compound & symmetry & case & method & remark & ¹⁷⁷Hf Fermi contact hyperfine interaction [MHz] & ¹⁷⁷Hf anisotropic hyperfine parameter b (A∥ = a + 2b) [MHz] \\
\hline
orthorhombic HfO2 & Pca2_1 & (Si_Hf–V_O) defect complex, charge +1, spin 1/2, on the O site with 4 Hf at a mean 2.18 Å, about C1 symmetry, nucleus: Hf with 6 O at 2.05 to 2.24 Å, 3.37 Å from the atom with the most spin & r2SCAN on HSE06 geometries & hardly checked against measurements for such a metal; the electron may be partly the host's own; the orbital term is left out, and may be large; the isotropic part lacks core polarization & 20.3 & 6.89 \\